Computed values

| formula | symmetry | case | functional | result |
|---|---|---|---|---|
| lithium niobate (LiNbO₃) | #12 | -0.5% [010] uniaxial strain | DFT (PBEsol) | maximum first-shell bond length around lithium 2.078 Å; mean transverse normal strain 0.072 % |
| VLiCs₂O₄ | #36 | -2% isotropic strain within the (001) plane | DFT (PBEsol) | maximum first-shell bond length around lithium 2.037 Å; strain component in the direction normal to (001) 1.180 % |